an O vacancy with added F near the interface of amorphous HfO2 on amorphous InGa3Zn2O8, 2.0 Å into the amorphous HfO2 from interface 1; HSE06 (remark: one site in one model; shallow levels aren't counted); stable charge across the gap of amorphous InGa3Zn2O8: 1 e
oxygen vacancy near the a-Al₂O₃/a-InGa₃Zn₂O₈ interface, 1.9 Å into the amorphous Al2O3 from interface 1, at a site bonded to 2 Al + 1 Ga; HSE06 (remark: one site in one model; shallow levels aren't counted; a nearby site is lower; a lower state of another sort isn't counted; a lower structure may be missing); stable charge across the gap of amorphous InGa3Zn2O8: 2 e